Calculated properties

With HSE12, we obtain for RbCrI$_{3}$ (space group C2/m, monoclinic) a calculated bandgap energy of 2.63 eV.
With HSEsol, we obtain for the (10-10) surface of AuSn2Sb (space group R-3m) (7.3 Å film) a calculated bandgap energy of 0.00 eV.
Calculations on Ag$_{2}$AlF$_{5}$ (space group I4mm, tetragonal) with DFT-LDA yield a calculated bandgap energy of 1.02 eV.
Calculations on a (010)-oriented BaHfSe$_{3}$ surface (space group Cmcm, orthorhombic) (slab thickness = 10.7 Å) with r²SCAN yield a calculated bandgap energy of 0.75 eV.
Calculations on a (100)-oriented ordered Mg$_{0.4}$Cd$_{0.2}$Zn$_{0.4}$Se surface (space group I$\bar{4}$m2, tetragonal) (slab thickness = 4.1 Å) with HISS yield a calculated bandgap energy of 3.57 eV.
Measurements on TiAl (phase not stated) find a band gap of 0 eV (metallic, no gap). Calculations on titanium aluminide (space group Pmma, orthorhombic) with GGA-PBEsol yield a calculated bandgap energy of 0.00 eV.
Calculations on a sheet of GeSSe (space group P21/c) (1 layer) with HSE06+D3 yield a calculated bandgap energy of 3.39 eV.
Calculations on a sheet of Ag$_{2}$TeI$_{6}$ (space group P$\bar{3}$1m, trigonal) (4L) with HSE06+D3 yield a calculated bandgap energy of 2.19 eV.
Calculations on a (11$\bar{2}$0)-oriented MoCoNi surface (space group P3m1, trigonal) (slab thickness = 3.9 Å) with PBEsol+DMFT yield a calculated bandgap energy of 0.00 eV.
With r²SCAN+rVV10+SOC, we obtain for a (111)-oriented Hf$_{2}$Rh$_{6}$C surface (space group Fm$\bar{3}$m, cubic) (slab thickness = 18.3 Å) a calculated bandgap energy of 0.00 eV.
With HSE, we obtain for Ca$_{3}$CuN$_{2}$S (space group P4/mmm, tetragonal) a calculated bandgap energy of 0.00 eV.
Calculations on Ti$_{8}$CoIr$_{7}$Rh$_{8}$ (space group P2, monoclinic) with r²SCAN yield a calculated bandgap energy of 0.00 eV.
With HSE, we obtain for a (11$\bar{2}$0)-oriented ordered Cd$_{0.6}$Hg$_{0.4}$Se$_{0.2}$Te$_{0.8}$ surface (space group R3m, rhombohedral) (slab thickness = 9.1 Å) a calculated bandgap energy of 1.74 eV.
Calculations on a (110) film of Fe$_{4}$Ir (approximately 9 Å thick, {310} in cubic notation, with manganese replacing the outermost iron) with HSE yield a calculated bandgap energy of 0.00 eV.
Calculations on a (101)-oriented Sc$_{4}$ZrRh$_{5}$ surface (space group P4/mmm, tetragonal) (slab thickness = 12.4 Å) with HSE03 yield a calculated bandgap energy of 0.00 eV.
With PBEsol+U, we obtain for HoTiGe (space group P4/nmm, tetragonal) a calculated bandgap energy of 0.00 eV.
With r²SCAN+rVV10, we obtain for MnSeTe (space group P3m1, trigonal) a calculated bandgap energy of 0.00 eV.
Calculations on the (001) surface of NiSe2 (space group I41/amd) (9.7 Å film) with HISS yield a calculated bandgap energy of 0.00 eV.
With r²SCAN+SOC, we obtain for Ti2TaMo3 (space group P4mm) a calculated bandgap energy of 0.00 eV.
Calculations on ordered Zn$_{0.4}$Cd$_{0.6}$Se$_{0.2}$Te$_{0.8}$ (space group P1, triclinic) with GGA-PBEsol yield a calculated bandgap energy of 0.70 eV.
Calculations on RuIr$_{3}$ (space group P4/mmm, tetragonal) with GGA-PBEsol yield a calculated bandgap energy of 0.00 eV.
With MS-PBEl, we obtain for ordered ZrTa$_{2}$MoSi$_{0.5}$Ge$_{1.5}$ (space group C2, monoclinic) a calculated bandgap energy of 0.00 eV.
With r²SCAN+SOC, we obtain for the (111) surface of Hf6Zr2N (space group Fm-3m) (10.3 Å film) a calculated bandgap energy of 0.00 eV.
With HSE, we obtain for a (100)-oriented Ag$_{3}$Al surface (space group C2/m, monoclinic) (slab thickness = 4.0 Å) a calculated bandgap energy of 0.00 eV.